First-principles data

NaCaAlH6 (F-43m, cubic) / DFT (PBEsol) / net moment: 0.0 μB/atom
KZnScTe3 (Cmcm, orthorhombic) / the study of doping limits (r2SCAN, against HSE06's band edges) / p-type doping limit above the valence-band top: -0.46 eV / n-type doping limit below the conduction-band bottom: 0.30 eV